{"compound": "La3Pt4Sb4", "space_group": "Immm", "method": "DFT-r2SCAN", "average interband ε₂ between 800 and 2500 nm": 27}
{"compound": "Ba-Pt-Zn compound Ba3Pt3Zn2", "space_group": "Cmcm", "method": "DFT-r2SCAN", "average interband ε₂ between 800 and 2500 nm": 26}
{"compound": "Hf-Ni-Ru-Zn compound HfNiRuZn", "space_group": "Pmmm", "method": "DFT-r2SCAN", "average interband ε₂ between 800 and 2500 nm": 32}
{"compound": "ScRuAl2", "space_group": "P21/m", "method": "DFT-r2SCAN", "average interband ε₂ between 800 and 2500 nm": 32}
{"compound": "Rh4GeSi3", "space_group": "Pm", "method": "DFT-r2SCAN", "average interband ε₂ between 800 and 2500 nm": 9.7}
{"compound": "Mo2GaB", "space_group": "P63/mmc", "method": "DFT-r2SCAN", "average interband ε₂ between 800 and 2500 nm": 18}
{"compound": "Ta-Co compound TaCo", "space_group": "P63/mmc", "method": "DFT-r2SCAN", "average interband ε₂ between 800 and 2500 nm": 52}
{"compound": "NiPS", "space_group": "P21/c", "method": "DFT-r2SCAN", "average interband ε₂ between 800 and 2500 nm": 18}
{"compound": "niobium iron silicide (Nb2FeSi2)", "space_group": "Immm", "method": "DFT-r2SCAN", "average interband ε₂ between 800 and 2500 nm": 37}
{"compound": "Y-Nb-Ru compound YNbRu2", "space_group": "P4/mmm", "method": "DFT-r2SCAN", "average interband ε₂ between 800 and 2500 nm": 33}
{"compound": "Nb3Au2", "space_group": "I4/mmm", "method": "DFT-r2SCAN", "average interband ε₂ between 800 and 2500 nm": 37}
{"compound": "Ni3Au2Zn4", "space_group": "C2/m", "method": "DFT-r2SCAN", "average interband ε₂ between 800 and 2500 nm": 32}
{"compound": "barium strontium zinc germanide (BaSrZn2Ge2)", "space_group": "P-3m1", "method": "DFT-r2SCAN", "average interband ε₂ between 800 and 2500 nm": 11}
{"compound": "lanthanum iridium copper arsenide (La2Ir4CuAs3)", "space_group": "P-4m2", "method": "DFT-r2SCAN", "average interband ε₂ between 800 and 2500 nm": 23}
{"compound": "Ti4AuAlC2", "space_group": "P-6m2", "method": "DFT-r2SCAN", "average interband ε₂ between 800 and 2500 nm": 36}
{"compound": "calcium scandium tin oxide (Ca2Sc2Sn2O)", "space_group": "I4/mmm", "method": "DFT-r2SCAN", "average interband ε₂ between 800 and 2500 nm": 14}
{"compound": "SrRh6GeSb3", "space_group": "P-6m2", "method": "DFT-r2SCAN", "average interband ε₂ between 800 and 2500 nm": 25}
{"compound": "HfTi3Pd12", "space_group": "P4/mmm", "method": "DFT-r2SCAN", "average interband ε₂ between 800 and 2500 nm": 25}
{"compound": "Ti3SiC", "space_group": "Pnma", "method": "DFT-r2SCAN", "average interband ε₂ between 800 and 2500 nm": 27}
{"compound": "IrPd2Sb6", "space_group": "P-31m", "method": "DFT-r2SCAN", "average interband ε₂ between 800 and 2500 nm": 30}
{"compound": "HfZr2InN", "space_group": "P4/mmm", "method": "DFT-r2SCAN", "average interband ε₂ between 800 and 2500 nm": 31}
{"compound": "strontium scandium hafnium arsenide (Sr2ScHfAs4)", "space_group": "P2/m", "method": "r2SCAN+rVV10", "average interband ε₂ between 800 and 2500 nm": 12}
{"compound": "lithium samarium copper phosphide (LiSmCu2P2)", "space_group": "P-3m1", "method": "DFT-r2SCAN", "average interband ε₂ between 800 and 2500 nm": 13}
{"compound": "calcium platinum silicide (Ca2Pt2Si3)", "space_group": "Cmcm", "method": "DFT-r2SCAN", "average interband ε₂ between 800 and 2500 nm": 18}